First-principles data

Ag₂SiTe₃ in Cmc2₁, orthorhombic by PET-OMat-S (machine-learned potential) => enthalpy of formation -0.08 eV per atom
Ti₃Zn₂In in P4/mmm, tetragonal by r2SCAN (remark: without LO-TO splitting) => highest phonon wavenumber at q = 0 (without LO–TO splitting) 243 cm⁻¹
ordered Mo₀.₂₅W₀.₇₅N in Amm2, orthorhombic by PBEsol => enthalpy of formation -0.35 eV per atom
Y₆SbO₁₂ in R3̄, rhombohedral by HSE06 => lowest optical-branch frequency at the BZ center (negative for an imaginary mode) -74.38 cm⁻¹
In₂AlGa₃N₆ in P1, triclinic by r²SCAN+D3(BJ) (remark: doubtful: it includes the strain energy of another functional's geometry) => enthalpy of formation -0.64 eV per atom
LuRbO2 in R-3m by PBEsol => lowest optical-branch frequency at the BZ center (negative for an imaginary mode) -83.09 cm⁻¹
Mo₄CoSi in I422, tetragonal by PBEsol => enthalpy of formation -0.21 eV per atom
InGa3Al4As8 in R3m by PET-OMat-S (machine-learned potential) (remark: without LO-TO splitting) => highest phonon wavenumber at q = 0 (without LO–TO splitting) 364 cm⁻¹